First-principles data

Ag2CdSnTe4 (I-42m)
functional: HSE06 hybrid DFT
calculated smallest valence-to-conduction band separation at the same k-point: 0.57 eV

orthorhombic zinc silicon nitride (Pna21)
functional: r2SCAN meta-GGA
high-frequency dielectric constant: 4.79
minimum optical vibrational frequency: 145 1/cm
highest Γ-point phonon frequency including LO–TO splitting: 1022 1/cm
reciprocal effective permittivity for polarons (1/ε∞ − 1/ε0): 0.1017